{"formula": "slab model of the monoclinic HfO2 (001) surface (P21/c, free-standing, 7 cation layers)", "case": "bare", "xc": "r²SCAN+rVV10", "remark": "not checked against measurements", "interlayer spacing between cation layers 1 and 2 (numbered from the surface, averaged over both faces) [Å]": 2.630, "interlayer spacing between cation layers 2 and 3 (numbered from the surface, averaged over both faces) [Å]": 2.621, "interlayer spacing between cation layers 3 and 4 (numbered from the surface, averaged over both faces) [Å]": 2.611}
{"formula": "polar o-phase (Pca21) ZrO2 (111) film with 4 layers of metal ions and vacuum on both sides", "case": "polar axis c, 1×2 cell, with 1 × (O²⁻ added on the positive face and O²⁻ taken off on the negative face) per 92 Å² cell", "xc": "r²SCAN+rVV10", "remark": "not checked against measurements", "separation of cation layers 1 and 2 (layer 1 at the face with positive polarization charge) [Å]": 2.947, "separation of cation layers 2 and 3 (layer 1 at the face with positive polarization charge) [Å]": 2.967, "separation of cation layers 3 and 4 (layer 1 at the face with positive polarization charge) [Å]": 2.962}